- migration of atomic hydrogen into the Ru(10-15) stepped surface, 9.9 hydrogen adatoms per square nanometer (10 per cell), all left on the surface but the most weakly bound, which moves from its best surface site to its best buried site no deeper than 2.15 Å: BEEF-vdW on rescaled rev-vdW-DF2 geometries (remark: not checked against measurements) effective barrier for the overall process, ZPE not included 1.07 eV